BaSrAl4S4Se4 [C222], at 2 GPa by GGA-PBEsol -> computed band gap E_g 3.3 eV
RhPt2Zn [Cmmm] by HSE -> computed band gap E_g 0.0 eV
ordered Mg0.5Cd0.5Se0.25S0.75 [P1] by OFR2 -> computed band gap E_g 1.9 eV
ScZr3Ge2 [P-4m2] by HSE03 -> computed band gap E_g 0.0 eV
tetragonal silicon disulfide by PBE0-1/3 -> computed band gap E_g 5.6 eV
Pt4Pd3Si [I4/mmm], sheared by +1.12% between the [110] and [001] axes by HSEsol -> computed band gap E_g 0.0 eV
ordered Mg0.2Cd0.4Hg0.4Se [I-4m2], uniaxial strain ∥ [110]: -3.6%, transverse dimensions constant by HISS -> computed band gap E_g 1.3 eV
zinc-blende SiGe [F-43m] by TM -> computed band gap E_g 0.5 eV [experiment: Si0.5Ge0.5 (alloy, amorphous): optical gap = 1.43 eV (film, hydrogenated a-Si,Ge:H, about 50 at.% Ge, magnetron sputtered, Tauc plot)]
Ti3Mo3Ge2Si [P-62m], +1% uniaxial strain parallel to [0001] by mBEEF -> computed band gap E_g 0.0 eV
BeZnS2 [P-4m2], (001)-plane biaxial strain: +3%, cell clamped out of plane by HSE -> computed band gap E_g 4.2 eV
beta-GaS [P63/mmc], +1.12% shear strain between [1-100] and [11-20] by PBE0-1/3 -> computed band gap E_g 3.7 eV [experiment: unstrained GaS (P63/mmc): band gap = 2.5 eV]
Cd4Sb3AsBr4 [Cm] by HSE06+D3(BJ) -> computed band gap E_g 0.9 eV